Simulation summary

Task: estimate the r2SCAN+rVV10 result for BiRuTe (P21/c, no. 14).
Answer: lowest antisite pair formation energy 0.19 eV

Task: estimate the r²SCAN result for SrMg9In3 (C2/m, no. 12).
Answer: average volume per atom 24.5 Å3/atom